Calculated properties

Within DD-PBE0 on HSE06 geometries, a mercury dopant on a silicon site in α-quartz SiO₂ (P3₂21, trigonal) (charge +1, spin 3/2, about C1 symmetry, nucleus: Hg with 2 O at 1.93 to 1.98 Å, part of the defect, 2.49 Å from the atom with the most spin) (remark: a lower, rearranged state exists; the ground state is unsure; the isotropic part lacks core polarization) is found to have an A_iso(¹⁹⁹Hg) of -332 MHz and an anisotropic ¹⁹⁹Hg hyperfine constant b (A∥ = a + 2b) of -14.4 MHz.